According to r2SCAN+U, Sr2MoO4 (Immm) has a percent expansion of the a axis for 1% volume expansion of 0.28, a relative change in lattice constant b (%) for a volume expansion of 1% of 0.40 and a percent change in lattice parameter c per 1% change in volume of 0.32.
At the r2SCAN meta-GGA level, the iridium silicide Ir4Si5 (P21/m) shows a percent expansion of the a axis for 1% volume expansion of 0.35, a relative change in lattice constant b (%) for a volume expansion of 1% of 0.36 and a percent change in lattice parameter c per 1% change in volume of 0.30.
According to r2SCAN meta-GGA, Ti2VC2 (C2/m) has a percent expansion of the a axis for 1% volume expansion of 0.34, a relative change in lattice constant b (%) for a volume expansion of 1% of 0.31 and a percent change in lattice parameter c per 1% change in volume of 0.37.
According to r2SCAN meta-GGA, monoclinic Gd2Mo3O12 has a percent expansion of the a axis for 1% volume expansion of 0.45, a relative change in lattice constant b (%) for a volume expansion of 1% of 0.44 and a percent change in lattice parameter c per 1% change in volume of 0.15.
At the r2SCAN meta-GGA level, MnNb3S6 (P6322) shows a percent expansion of the a axis for 1% volume expansion of 0.21 and a percent change in lattice parameter c per 1% change in volume of 0.59.
According to r2SCAN meta-GGA, the cobalt indium sulfide Co3In2S2 (R-3m) has a percent expansion of the a axis for 1% volume expansion of 0.30 and a percent change in lattice parameter c per 1% change in volume of 0.39.
According to r2SCAN meta-GGA, the copper oxide Cu2O (I41/amd) has a percent expansion of the a axis for 1% volume expansion of -0.02 and a percent change in lattice parameter c per 1% change in volume of 1.05.
At the r2SCAN meta-GGA level, Co3Pd5 intermetallic (P4/mmm) shows a percent expansion of the a axis for 1% volume expansion of 0.32 and a percent change in lattice parameter c per 1% change in volume of 0.36.
At the r2SCAN meta-GGA level, BaAgSF (P4/nmm) shows a percent expansion of the a axis for 1% volume expansion of 0.27 and a percent change in lattice parameter c per 1% change in volume of 0.45.
According to r2SCAN meta-GGA, matlockite-type SrClF (P4/nmm) has a percent expansion of the a axis for 1% volume expansion of 0.31 and a percent change in lattice parameter c per 1% change in volume of 0.38.
According to r2SCAN+U, the bismuth iron oxide Bi3FeO6 (Cmc21) has a percent expansion of the a axis for 1% volume expansion of 0.39, a relative change in lattice constant b (%) for a volume expansion of 1% of 0.65 and a percent change in lattice parameter c per 1% change in volume of -0.04.
According to r2SCAN meta-GGA, HfAu3 intermetallic (Pmmn) has a percent expansion of the a axis for 1% volume expansion of 0.33, a relative change in lattice constant b (%) for a volume expansion of 1% of 0.43 and a percent change in lattice parameter c per 1% change in volume of 0.24.
At the r2SCAN+rVV10 level, Pd(NO3)2 (P21/c) shows a percent expansion of the a axis for 1% volume expansion of 0.73, a relative change in lattice constant b (%) for a volume expansion of 1% of 0.16 and a percent change in lattice parameter c per 1% change in volume of 0.00.
At the r2SCAN meta-GGA level, FeAl6 intermetallic (Cmcm) shows a percent expansion of the a axis for 1% volume expansion of 0.29, a relative change in lattice constant b (%) for a volume expansion of 1% of 0.32 and a percent change in lattice parameter c per 1% change in volume of 0.39.
At the r2SCAN meta-GGA level, alpha-hexacelsian (BaAl2Si2O8) shows a percent expansion of the a axis for 1% volume expansion of 0.24 and a percent change in lattice parameter c per 1% change in volume of 0.52.
At the r2SCAN meta-GGA level, the barium silver tin sulfide BaAg2SnS4 (I222) shows a percent expansion of the a axis for 1% volume expansion of 0.04, a relative change in lattice constant b (%) for a volume expansion of 1% of 0.52 and a percent change in lattice parameter c per 1% change in volume of 0.44.
At the r2SCAN meta-GGA level, GaGeO3 (P-31m) shows a percent expansion of the a axis for 1% volume expansion of 0.25 and a percent change in lattice parameter c per 1% change in volume of 0.50.
At the r2SCAN meta-GGA level, Ba2GeO4 (P21/c) shows a percent expansion of the a axis for 1% volume expansion of 0.45, a relative change in lattice constant b (%) for a volume expansion of 1% of 0.24 and a percent change in lattice parameter c per 1% change in volume of 0.24.
At the r2SCAN meta-GGA level, hardystonite (Ca2ZnSi2O7) shows a percent expansion of the a axis for 1% volume expansion of 0.31 and a percent change in lattice parameter c per 1% change in volume of 0.39.
According to r2SCAN meta-GGA, CuInSeS (I212121) has a percent expansion of the a axis for 1% volume expansion of 0.35, a relative change in lattice constant b (%) for a volume expansion of 1% of 0.32 and a percent change in lattice parameter c per 1% change in volume of 0.33.
According to r2SCAN meta-GGA, the manganese iron silicide Mn3Fe3Si2 (R3m) has a percent expansion of the a axis for 1% volume expansion of 0.32 and a percent change in lattice parameter c per 1% change in volume of 0.36.
At the r2SCAN meta-GGA level, Pb2O3 (P21/c) shows a percent expansion of the a axis for 1% volume expansion of 0.32, a relative change in lattice constant b (%) for a volume expansion of 1% of 0.25 and a percent change in lattice parameter c per 1% change in volume of 0.39.
According to r2SCAN meta-GGA, SrFe2As2 (I4/mmm) has a percent expansion of the a axis for 1% volume expansion of 0.27 and a percent change in lattice parameter c per 1% change in volume of 0.46.
According to r2SCAN+rVV10, the mercury cadmium selenide HgCdSe2 (P3m1) has a percent expansion of the a axis for 1% volume expansion of 0.34 and a percent change in lattice parameter c per 1% change in volume of 0.32.